- ordered Ga₀.₄Al₀.₆As, slab cut parallel to the (100) plane, parent-cubic {110} orientation, thickness of about 8 Å, with replacement of the outermost arsenic by antimony: PBEsol electron affinity 4.1 eV
- Mg₂SrCO, slab cut parallel to the (112̄0) plane, slab thickness of about 8 Å, indexed in the ordered cell, Sr atoms nearest the surface replaced with Pb: PBEsol electron affinity 3.4 eV
- GeSi5 (Imm2), (100) surface, 5.8 Å film, hydrogen-capped: PBE electron affinity 3.2 eV
- GaBP2 (P-4m2), (100) surface, 12.3 Å film: r2SCAN+rVV10 electron affinity 4.8 eV
- AlBN₂, two-dimensional structure: rVV10 electron affinity 2.2 eV
- ordered SnS₀.₅Se₁.₅ (Cm), two-dimensional structure, 3 ML: PBE+D3(BJ) (remark: doubtful) electron affinity 5.2 eV
- CdZn4Se5 (I-4m2), (100) surface, 6.2 Å film: PBE electron affinity 4.0 eV
- thortveitite-type Lu₂Si₂O₇, (110) slab, 15.9 Å thick film: PBE electron affinity 2.4 eV